First-principles data

bare Mo(110), reaction MoCp2H2 → MoH(C5H5)2* + H* (MoCp2H2 = bis(cyclopentadienyl)dihydridomolybdenum) at a full inhibitor layer of acetic acid (bound by AcOH → C2H3O* + O* + ½ H2; 3.9 per nm²), less one molecule per cell,, 1.54 nm² cell, gas at 10 Pa by transition-state theory on r2SCAN+rVV10 (remark: not checked against measurements; a higher saddle may lie on the way; an unconfirmed saddle; assumes that the H is carried off; the inhibitors move aside, over an unknown barrier; with estimated vibrations) -> log10 of the site-normalized net reaction rate in s⁻¹ at 150 °C, with competing channels neglected 4.1, log10 of the site-normalized net reaction rate in s⁻¹ at 250 °C, with competing channels neglected 4.1, log10 of the site-normalized net reaction rate in s⁻¹ at 350 °C, with competing channels neglected 3.9
amorphous HfO$_{2}$ surface with an OH density of 6.7 nm⁻², reaction O-H* + HfI4 → O-HfI3* + HI at a full inhibitor layer of aniline (bound by aniline + OH* → C6H6N* + H2O; 4.2 per nm²), in-plane cell area 1.19 nm², pressure of the gas 10 Pa by transition-state theory on optB88-vdW//r2SCAN+rVV10 (remark: not checked against measurements; a higher saddle may lie on the way; one patch of a glass that a learned potential made; other bonds change too; with estimated vibrations) -> log10 of the site-normalized net reaction rate in s⁻¹ at 150 °C, with competing channels neglected -26.5, log10 of the site-normalized net reaction rate in s⁻¹ at 250 °C, with competing channels neglected -21.8, log10 of the site-normalized net reaction rate in s⁻¹ at 350 °C, with competing channels neglected -18.6
SiOCH model surface of methylated a-SiO$_{2}$ (2.8 Si-CH$_{3}$/nm², 1.4 OH/nm²), reaction O-H* + Ru(tmm)(CO)3 → O-Ru(CO)3(tmm·H)* (Ru(tmm)(CO)3 = tricarbonyl(trimethylenemethane)ruthenium) at a full inhibitor layer of benzoic acid (bound by PhCOOH + OH* → C7H5O2* + H2O; 0.7 per nm²), in-plane cell area 1.45 nm², pressure of the gas 10 Pa by transition-state theory on optB88-vdW//r2SCAN+rVV10 (remark: not checked against measurements; one patch of a glass that a learned potential made; the product can fall back, so it assumes a further step that takes 1 s; the slab may have a lower form; with estimated vibrations) -> log10 of the site-normalized net reaction rate in s⁻¹ at 150 °C, with competing channels neglected -16.4, log10 of the site-normalized net reaction rate in s⁻¹ at 250 °C, with competing channels neglected -15.9, log10 of the site-normalized net reaction rate in s⁻¹ at 350 °C, with competing channels neglected -15.6
pristine TiN(100), reaction Mo(PhEt)2 → Mo(PhEt)* + PhEt* (Mo(PhEt)2 = bis(ethylbenzene)molybdenum) at a full inhibitor layer of acetic acid (bound by AcOH → C2H3O2* + ½ H2; 5.6 per nm²), less one molecule per cell,, in-plane cell area 1.78 nm², pressure of the gas 10 Pa by transition-state theory on optB88-vdW//r2SCAN+rVV10 (remark: not checked against measurements; a by-product's leaving isn't counted; a spectator ligand has slipped on or left its metal; from a constrained structure, not a true saddle; with estimated vibrations) -> log10 of the site-normalized net reaction rate in s⁻¹ at 150 °C, with competing channels neglected -20.0, log10 of the site-normalized net reaction rate in s⁻¹ at 250 °C, with competing channels neglected -16.4, log10 of the site-normalized net reaction rate in s⁻¹ at 350 °C, with competing channels neglected -14.0
amorphous TiO$_{2}$ surface with an OH density of 4.1 nm⁻², reaction MoO2Cl2 → MoO2Cl* + Cl*, in-plane cell area 1.46 nm², pressure of the gas 10 Pa by transition-state theory on rev-vdW-DF2//r2SCAN+rVV10 (remark: this method missed its lab check on sticking probabilities; one patch of a glass that a learned potential made; the product can fall back, so it assumes a further step that takes 1 s; with estimated vibrations) -> log10 of the site-normalized net reaction rate in s⁻¹ at 150 °C, with competing channels neglected -5.0, log10 of the site-normalized net reaction rate in s⁻¹ at 250 °C, with competing channels neglected -6.8, log10 of the site-normalized net reaction rate in s⁻¹ at 350 °C, with competing channels neglected -7.9, log10 of the site-normalized net reaction rate in s⁻¹ at 450 °C, with competing channels neglected -8.8
β-Si3N4(0001) with 6.0 OH and 6.0 NH per nm², carrying the product of O-H* + MoCl5 → O-MoCl4* + HCl, reaction MoCl4* + H2 → MoHCl3* + HCl, in-plane cell area 1.50 nm², pressure of the gas 10 Pa by transition-state theory on rev-vdW-DF2//r2SCAN+rVV10 (remark: not checked against measurements; the precursor's own reaction is doubtful; the slab has a lower form) -> log10 of the site-normalized net reaction rate in s⁻¹ at 150 °C, with competing channels neglected -10.3, log10 of the site-normalized net reaction rate in s⁻¹ at 250 °C, with competing channels neglected -7.9, log10 of the site-normalized net reaction rate in s⁻¹ at 350 °C, with competing channels neglected -6.3, log10 of the site-normalized net reaction rate in s⁻¹ at 450 °C, with competing channels neglected -5.2
amorphous Al$_{2}$O$_{3}$ surface with an OH density of 7.2 nm⁻², reaction O-[C3H9Si]* + AlMe3 → O-AlMe2* + [C3H9Si]Me (AlMe3 = trimethylaluminium) at a full inhibitor layer of (dimethylamino)trimethylsilane (bound by SiMe3(NMe2) + H* → SiC3H9* + C2H7N; 2.7 per nm²), in-plane cell area 1.11 nm², pressure of the gas 10 Pa by transition-state theory on ωB97M-V//r2SCAN+rVV10 (remark: not checked against measurements; one patch of a glass that a learned potential made; the slab has a lower form; with estimated vibrations) -> log10 of the site-normalized net reaction rate in s⁻¹ at 150 °C, with competing channels neglected -8.2, log10 of the site-normalized net reaction rate in s⁻¹ at 250 °C, with competing channels neglected -7.1, log10 of the site-normalized net reaction rate in s⁻¹ at 350 °C, with competing channels neglected -6.3
clean W(110) surface, reaction [C5H7O2]* + Ta(NMe2)5 → NMe2* + [C5H7O2]Ta(NMe2)4* (Ta(NMe2)5 = pentakis(dimethylamido)tantalum) at a full inhibitor layer of acetylacetone (enol) (bound by Hacac → C5H7O2* + ½ H2; 2.7 per nm²), less one molecule per cell,, in-plane cell area 1.48 nm², pressure of the gas 10 Pa by transition-state theory on optB88-vdW//r2SCAN+rVV10 (remark: not checked against measurements; from a constrained structure, not a true saddle; the final products' energy is unknown; with estimated vibrations) -> log10 of the site-normalized net reaction rate in s⁻¹ at 150 °C, with competing channels neglected -32.7, log10 of the site-normalized net reaction rate in s⁻¹ at 250 °C, with competing channels neglected -27.7, log10 of the site-normalized net reaction rate in s⁻¹ at 350 °C, with competing channels neglected -24.2
W native oxide, modeled as a-WO$_{3}$ with 4.1 OH/nm², reaction O-H* + Ru(EtCp)2 → O-Ru(EtCp)* + EtCpH (Ru(EtCp)2 = bis(ethylcyclopentadienyl)ruthenium) at a full inhibitor layer of butylphosphonic acid (bound by BuPO3H2 + OH* → PC4H10O3* + H2O; 1.4 per nm²), in-plane cell area 1.46 nm², pressure of the gas 10 Pa by transition-state theory on rev-vdW-DF2//r2SCAN+rVV10 (remark: not checked against measurements; an upper limit; assumes that the by-product leaves freely; from a constrained structure, not a true saddle; its electronic state is in doubt; one patch of a glass that a learned potential made; the final products' energy is unknown; with estimated vibrations) -> log10 of the site-normalized net reaction rate in s⁻¹ at 150 °C, with competing channels neglected -7.7, log10 of the site-normalized net reaction rate in s⁻¹ at 250 °C, with competing channels neglected -6.5, log10 of the site-normalized net reaction rate in s⁻¹ at 350 °C, with competing channels neglected -5.7
clean Cu(111) surface, reaction Ru(tmm)(CO)3 → Ru(CO)3* + tmm* (Ru(tmm)(CO)3 = tricarbonyl(trimethylenemethane)ruthenium) at a full inhibitor layer of 1-octanethiol (bound by OctSH → C8H17S* + ½ H2; 6.1 per nm²), less one molecule per cell,, in-plane cell area 1.48 nm², pressure of the gas 10 Pa by transition-state theory on r2SCAN+rVV10 (remark: not checked against measurements; from a constrained structure, not a true saddle; the final products' energy is unknown; the inhibitors move aside, over an unknown barrier; with estimated vibrations) -> log10 of the site-normalized net reaction rate in s⁻¹ at 150 °C, with competing channels neglected -33.5, log10 of the site-normalized net reaction rate in s⁻¹ at 250 °C, with competing channels neglected -27.2, log10 of the site-normalized net reaction rate in s⁻¹ at 350 °C, with competing channels neglected -22.9
clean Ru(0001) surface, reaction AlEt3 → AlEt2* + Et* (AlEt3 = triethylaluminium) at a full inhibitor layer of (dimethylamino)trimethylsilane (bound by SiMe3(NMe2) → SiC5H14N* + ½ H2; 1.9 per nm²), less one molecule per cell,, in-plane cell area 1.57 nm², pressure of the gas 10 Pa by transition-state theory on rev-vdW-DF2//r2SCAN+rVV10 (remark: not checked against measurements; other bonds change too; the product can fall back, so it assumes a further step that takes 1 s; with estimated vibrations) -> log10 of the site-normalized net reaction rate in s⁻¹ at 150 °C, with competing channels neglected 3.0, log10 of the site-normalized net reaction rate in s⁻¹ at 250 °C, with competing channels neglected 2.5, log10 of the site-normalized net reaction rate in s⁻¹ at 350 °C, with competing channels neglected 2.0
hydroxylated m-ZrO$_{2}$(-111) surface (4.5 bridging OH/nm²), reaction [C6H6N]* + Ru(tmm)(CO)3 → [C6H6N]Ru(tmm)(CO)2* + CO (Ru(tmm)(CO)3 = tricarbonyl(trimethylenemethane)ruthenium) at a full inhibitor layer of aniline (bound by aniline + OH* → C6H6N* + H2O; 2.3 per nm²), less one molecule per cell,, in-plane cell area 1.33 nm², pressure of the gas 10 Pa by transition-state theory on HSE06-D3(BJ)//r2SCAN+rVV10 (remark: not checked against measurements; an unconfirmed saddle; the separated products may be too high; with estimated vibrations) -> log10 of the site-normalized net reaction rate in s⁻¹ at 150 °C, with competing channels neglected -12.4, log10 of the site-normalized net reaction rate in s⁻¹ at 250 °C, with competing channels neglected -9.8, log10 of the site-normalized net reaction rate in s⁻¹ at 350 °C, with competing channels neglected -8.2